DFT results

- the reaction Ru(MeCp)2* + O* → Ru(MeCp)* + cyclo[C(CH3)(O)CHCHCHCH]* on Ru(0001): harmonic transition-state theory on optB88-vdW//rev-vdW-DF2 (remark: the same calculation in rev-vdW-DF2 missed its lab check on barriers; only an estimate, as no saddle converged) log10 of the forward rate coefficient in s⁻¹ per surface site at 200 °C, for unit coverages of the reactants 4.6, log10 of the forward rate coefficient in s⁻¹ per surface site at 300 °C, for unit coverages of the reactants 6.1, log10 of the forward rate coefficient in s⁻¹ per surface site at 400 °C, for unit coverages of the reactants 7.1, log10 of the reverse reaction rate per site in s⁻¹ at unit coverages and 300 °C -1.3
- elementary step *SiH → *H + *Si on Mo(321): harmonic transition-state theory on optB88-vdW//rev-vdW-DF2 (remark: the same calculation in rev-vdW-DF2 missed its lab check on barriers) log10(kf/s⁻¹) at 200 °C 12.8, log10(kf/s⁻¹) at 300 °C 12.9, log10(kf/s⁻¹) at 400 °C 12.9, log10 of the reverse reaction rate per site in s⁻¹ at unit coverages and 300 °C 6.9
- O loss from RhO(MeC(NMe)2)* on Rh(111) giving Rh(MeC(NMe)2)* + O*, Me-amd: N,N'-dimethylacetamidinate: harmonic transition-state theory on optB88-vdW//rev-vdW-DF2 (remark: the same calculation in rev-vdW-DF2 missed its lab check on barriers) log10(kf/s⁻¹) at 200 °C 9.6, log10(kf/s⁻¹) at 300 °C 10.3, log10(kf/s⁻¹) at 400 °C 10.8, log10 of the reverse reaction rate per site in s⁻¹ at unit coverages and 300 °C 11.2
- splitting of surface-bound Ir(CH3C(O)CC(CH3)O)(CO)2 into surface-bound Ir(CO)2 and CH3C(O)CC(CH3)O on iridium(111): harmonic transition-state theory on optB88-vdW//rev-vdW-DF2 (remark: the same calculation in rev-vdW-DF2 missed its lab check on barriers) log10(kf/s⁻¹) at 200 °C 9.6, log10(kf/s⁻¹) at 300 °C 10.4, log10(kf/s⁻¹) at 400 °C 10.9, log10 of the reverse reaction rate per site in s⁻¹ at unit coverages and 300 °C 9.6